Computed values

crystal, symmetry, case, theory, remark, result
MgZnSe2, P-4m2, "Si on Zn's site, an ordered alloy", DD-RSH-CAM, -, "distance from the Si atom to its nearest neighbour, Se (charge +2) 2.28 Å; displacement of the Si atom from the lattice site (charge +2) 0.01 Å; distance from the Si atom to its nearest neighbour, Se (charge 0) 2.38 Å; displacement of the Si atom from the lattice site (charge 0) 1.59 Å"
a free-standing (101) film of 6 cation layers cut from tetragonal (P42/nmc) HfO2, -, "indexed on a 3.6 × 3.6 × 5.2 Å cell, 1×2 cell, bare, doped with 2 Al for Hf and 1 O vacancy per 89 Å² cell, dopants in the outermost cation layer", r2SCAN+rVV10, not checked against measurements, mean change on doping in the bond vectors of cation layer 1 (counted from the face near the dopants) 0.58 Å; mean change on doping in the bond vectors of cation layer 2 (counted from the face near the dopants) 0.36 Å; mean change on doping in the bond vectors of cation layer 3 (counted from the face near the dopants) 0.27 Å; mean change on doping in the bond vectors of cation layer 4 (counted from the face near the dopants) 0.18 Å; mean change on doping in the bond vectors of cation layer 5 (counted from the face near the dopants) 0.13 Å; mean change on doping in the bond vectors of cation layer 6 (counted from the face near the dopants) 0.14 Å
Si(001)–SiO2 interface, -, "O atom (bonded to 2 Si at 1.63 Å with an angle of 144°; 3.1 Å from the defect's centre; 1.0 Å into the Si from the interface) at a Si dangling bond (backed by three Si, a model of the Pb1 centre) with B in place of the Si (charge -1; spin moment 1 μB; 1.0 Å into the Si from the interface) in a stack", r2SCAN ΔSCF on HSE06 geometries, atoms' shifts narrowly missed their lab check; one small model of the interface; the mean of any spin-split line, core-level O 1s binding-energy shift (relative to the same atom without the defect) -0.80 eV
an S vacancy near the interface of amorphous HfO2 on monolayer WS2, -, 1.5 Å into the monolayer WS2 from interface 1, TASK, one site in one model; the same calculation in HSE06 missed its lab check, transition level above valence band of monolayer WS2 (0/-1) 1.54 eV
amorphous In-Zn oxide (In:Zn = 1:2), -, "In atom (with a share of the trapped electrons; neighbours O at 2.09, 2.19, 2.23 and 2.26 Å; nearest metal Zn at 2.94 Å; 1.9 Å from the defect) at an O vacancy (charge 0; the missing O was bonded to 1 In and 2 Zn; nearest metals Zn at 1.6 Å, Zn at 1.6 Å, In at 1.9 Å, Zn at 3.3 Å and Zn at 3.4 Å)", HSE06 on r2SCAN geometries, "such values missed their lab check, which had only other elements; a learned potential made the glass", quadrupole coupling C_Q of ¹¹⁵In 348 MHz; field-gradient asymmetry η 0.19
adsorbed RhF6 on Rh(111) with preadsorbed F at 9.9 atoms/nm², -, 1.01 nm² cell, optB88-vdW//rev-vdW-DF2, the same calculation in rev-vdW-DF2 missed its lab check on clean surfaces, adsorption energy (negative if bound) -2.74 eV; change in adsorption energy from the clean surface (positive if weaker) 1.57 eV
ferroelectric orthorhombic hafnium oxide, -, "complex formed by substitutional Y on the Hf site and substitutional F on the O site, in its lowest form at each charge", DD-r2SCAN, the supercell may bias an open shell's anisotropy; not checked against measurements, "slope of the formation energy with tensile biaxial strain in the (001) plane (charge +1, Fermi level at the valence band top) -124 meV/%; slope of the formation energy with tensile strain under uniaxial stress along [100] (charge +1, Fermi level at the valence band top) -35 meV/%"
low-density amorphous InGaZnO4 (5.24 g/cm³), -, "In atom (neighbours O at 2.02, 2.09, 2.12, 2.19 and 2.21 Å; nearest metal In at 3.17 Å; 4.44 Å from the defect) at an O vacancy holding one H (charge 0; as H on metal; the missing O was bonded to 1 In and 2 Zn; nearest metals Zn at 1.6 Å, Zn at 2.0 Å, In at 2.1 Å, Zn at 3.8 Å and In at 4.0 Å)", HSE06 on r2SCAN geometries, not checked against measurements; a learned potential made the glass; it may ionize in a larger cell; this method's Ga and In couplings were 30 to 70% too small in two measured radicals; the isotropic part lacks core polarization; this form is never the stable one in HSE06, isotropic ¹¹⁵In hyperfine coupling 114 MHz; principal ¹¹⁵In hyperfine value (smallest in size) 112 MHz; principal ¹¹⁵In hyperfine value (middle in size) 113 MHz; principal ¹¹⁵In hyperfine value (largest in size) 115 MHz
the reaction CoH(PF3)4* + H* → Co(PF3)4* + H2* on Co/Si-terminated CoSi(100) precovered with 10.2 H per nm², -, 1.56 nm² cell, harmonic transition-state theory on optB88-vdW//rev-vdW-DF2, "the same calculation in rev-vdW-DF2 missed its lab check on clean surfaces' barriers; may be too fast, as any rise to the separated fragments isn't counted", "log10 of the forward rate constant in s⁻¹ (200 °C, per site at unit coverages) 7.3; log10 of the forward rate constant in s⁻¹ (300 °C, per site at unit coverages) 8.2; log10 of the forward rate constant in s⁻¹ (400 °C, per site at unit coverages) 8.9"
HfN (hafnium nitride), "Fm-3m, no. 225", "Cd diffusing by the vacancy mechanism, on Hf's site, paired with a vacancy of Hf", PBEsol on r2SCAN geometries, not checked against measurements, solute-vacancy binding energy (positive if they attract) 0.04 eV
cleavage of the Si–N bond of the silicon nitride cluster model Si(NH2)3-NH2 by H3PO4 in aqueous solution, -, "4 further explicit waters, etchant at 1 mol/L, associative path", ωB97M-V/SMD//B3LYP-D4, this method missed its lab check, "Gibbs energy of the reactant complex relative to the separated reactants (25 °C) -10.8 kJ/mol; Gibbs energy of the first transition state relative to the separated reactants (Si-O forms, 25 °C) 7.9 kJ/mol; Gibbs energy of the first intermediate relative to the separated reactants (adduct, 25 °C) -21.2 kJ/mol; Gibbs energy of the second transition state relative to the separated reactants (3 H transfers, 25 °C) -17.0 kJ/mol; Gibbs energy of the second intermediate relative to the separated reactants (adduct, 25 °C) -80.1 kJ/mol; Gibbs energy of the third intermediate relative to the separated reactants (adduct, 25 °C) -66.1 kJ/mol"
alpha-quartz silica, "P3_221, no. 154", "complex formed by Na at an interstitial site and substitutional Sn on the Si site, charge 0, spin 1/2, about C1 symmetry, nucleus: O with 1 Si at 1.60 Å, 1 Sn at 2.05 Å and 1 Na at 2.42 Å, 2.05 Å from the atom with the most spin", r2SCAN on HSE06 geometries, -, quadrupole coupling eQVzz/h of ¹⁷O 3.92 MHz; net spin on the atom (in its Voronoi cell) 0.168 electrons